| crystal | space group | functional | result |
|---|---|---|---|
| BaGe₆ | Cmcm | DFT (r2SCAN) | real relative permittivity (n² − k²) at 633 nm 15; imaginary part of the dielectric function at 633 nm 22 |
| CuPtMgSc | F4̄3m | DFT (r2SCAN) | real relative permittivity (n² − k²) at 633 nm -6.7; imaginary part of the dielectric function at 633 nm 5.4 |
| FeRuRhSn | F-43m | DFT (r2SCAN) | N(EF) 0.52 per eV per atom |
| Pd₅Ta | C2/m | DFT (r2SCAN) | C11 324 GPa; C12 170 GPa; C13 137 GPa; C22 314 GPa; C23 145 GPa; C33 373 GPa |